At the SevenNet-0 (machine-learned potential) level, BiLiO₆Ti₂ [R3, rhombohedral] (-1% equibiaxial strain in (0001)) shows an E_strain of 1.698 meV atom⁻¹ and a mean in-plane normal stress in the tension-positive convention of -2.336 GPa.
At the SevenNet-0+D3(BJ) (machine-learned potential) level, AlIn₂O₆Sc [Cm, monoclinic] ((010) in-plane biaxial strain of +2%, no out-of-plane cell relaxation) shows an E_strain of 9.052 meV atom⁻¹ and a mean in-plane normal stress in the tension-positive convention of 5.741 GPa.
At the PBE+D3(BJ) level, tetradymite-type Sb₂SeTe₂ (+2.25% [11-20] uniaxial strain, lateral dimensions fixed) shows an E_strain of 3.809 meV atom⁻¹ and a longitudinal stress in uniaxial tension (+) or compression (−) of 1.794 GPa.
At the vdW-DF-C09 level, NiPt [P-6m2, hexagonal] (+3.6% [0001] uniaxial strain, lateral dimensions fixed) (remark: doubtful) shows an E_strain of 19.18 meV atom⁻¹.
According to PET-OMat-S (machine-learned potential), α-Br₃CsPb (-1.5% equibiaxial strain in (111)) has an E_strain of 1.193 meV atom⁻¹ and a mean in-plane normal stress in the tension-positive convention of -0.287 GPa.
According to DFT (PBE), Hf3ZrO8 [Amm2] (-0.75% biaxial strain in the (001) plane) has an E_strain of 2.448 meV atom⁻¹ and a mean in-plane normal stress in the tension-positive convention of -4.297 GPa.
According to DFT (PBEsol), Ba₂O₉SrTi₃ [Cmmm, orthorhombic] ((001) in-plane biaxial strain of +3%, no out-of-plane cell relaxation) has an E_strain of 26.84 meV atom⁻¹ and a mean in-plane normal stress in the tension-positive convention of 10.89 GPa.
At the DFT (PBE) level, marcasite FeS₂ [Pnnm, orthorhombic] ((001) in-plane biaxial strain of +2%, no out-of-plane cell relaxation) shows an E_strain of 11.57 meV atom⁻¹ and a mean in-plane normal stress in the tension-positive convention of 6.723 GPa.
According to MACE-MPA-0 (machine-learned potential), sibirskite (BCaHO₃) (+1% equibiaxial strain in (001)) has an E_strain of 0.806 meV atom⁻¹ and a mean in-plane normal stress in the tension-positive convention of 1.151 GPa.
According to DFT (PBEsol), HfNbO₄ [P-4m2, tetragonal] (-4.5% [100] uniaxial strain, lateral dimensions fixed) (remark: doubtful) has an E_strain of 30.47 meV atom⁻¹.
At the EAM (force field) level, Al₂Ni₃Pt₃ [Pmmm, orthorhombic] (+1.6% equibiaxial strain in (001)) shows an E_strain of 3.054 meV atom⁻¹ and a mean in-plane normal stress in the tension-positive convention of 2.210 GPa.
At the DFT (PBEsol) level, an ultrathin sheet of AsSe₃Sn (in-plane uniaxial ε = +4.8%, ⊥ shortest lattice translation) shows an E_strain of 5.064 meV atom⁻¹ and a uniaxial stress (tension positive) of 0.855 N/m.